PET-OMat-S (machine-learned potential) predicts that Ta3Mo5 (space group Im-3m) has a formation energy of -0.15 eV per atom.
In the lab, SiP (Cmc21) shows a formation enthalpy of -62 kJ/mol, or -0.321 eV/atom (298 K, relative to white phosphorus). PET-MAD-S 1.6 (machine-learned potential) gives SiP (space group R-3m) (remark: doubtful: it includes the strain energy of another functional's geometry) a formation energy of -0.16 eV per atom.
rev-vdW-DF2 predicts that RaAl2Br6 (space group R3) (remark: doubtful: it includes the strain energy of another functional's geometry) has a formation energy of -1.58 eV per atom.
r²SCAN gives BaY2O3 (space group C2/m) a formation energy of -3.01 eV per atom.
rVV10 predicts that SnHfV2S8 (space group P2/m) has a formation energy of -0.96 eV per atom.
LAK predicts that TiRu2PtAl2 (space group Cmmm) (remark: doubtful: it includes the strain energy of another functional's geometry) has a formation energy of -0.98 eV per atom.
GGA-PBEsol gives Rb2LuGaBr5Cl (space group P1) a formation energy of -1.72 eV per atom.
GGA-PBEsol gives NbRu3 (space group I4/mmm) a formation energy of -0.07 eV per atom.